DFT results

formula & symmetry & system & theory & Bader charge of Hf (mean over 2 atoms 3.7 Å from the defect's centre) [e] & Bader charge of Hf (one atom 3.8 Å from the defect's centre) [e] & Bader charge of O (one atom 4.4 Å from the defect's centre) [e] \\
\hline
monoclinic hafnium(IV) oxide & P2_1/c & Ta-on-Hf substitution adjacent to a H interstitial, charge state 0 & r2SCAN & 2.65 & 2.65 & -1.35 \\